DFT results

When the (100) surface of NdSF (P4/nmm) (5.8 Å film) is calculated with HSE12, the conduction band minimum below the vacuum level is 3.02 eV.
When neutral V_Pd in tetragonal FePd2Ni5 (I4/mmm) (relative to the pure elements, supercell of 32 atoms) is calculated with MACE-MPA-0 (machine-learned potential), the E_form is 1.24 eV.
We ran optB88-vdW on a (100)-cut slab of barium thioaluminate (approximately 8 Å thick, indexed in the ordered unit cell, with O on the outermost S sites) and found that its conduction band minimum below the vacuum level is 2.79 eV.
We ran HSE06 on Li2In4Bi2SeS3 (C2) and found that its computed band-gap energy is 0.00 eV.